{"formula": "tetragonal PbIn2AgBa", "sg": "I4mm, #107", "xc": "r²SCAN", "resistivity times mean free path along worst axis [×10⁻¹⁶ Ω m²]": 85.0}
{"formula": "tetragonal Pt9Pd2Co", "sg": "P4/mmm, #123", "xc": "r²SCAN", "states at the Fermi level [per eV per atom]": 1.31}
{"formula": "monoclinic Zn2AgNaCl6", "sg": "C2/c, #15", "xc": "r2SCAN+rVV10 shifted to the HSE06 gap", "onset of direct absorption at 1 per μm [eV]": 4.88, "computed onset above band gap [eV]": 0.73, "onset of direct absorption at 10 per μm [eV]": 5.77, "direct absorption at 589 nm [per μm]": 0.00, "efficiency of an ideal solar cell 0.5 μm thick by direct absorption [%]": 0.0}
{"formula": "orthorhombic Ti2Zr", "sg": "Cmcm, #63", "xc": "r²SCAN", "field gradient Vzz (Zr) [×10²¹ V/m²]": 6.21, "field gradient's asymmetry (Zr)": 0.50, "quadrupole coupling size (Zr) [MHz]": 26.4, "highest NQR line (Zr) [MHz]": 7.60}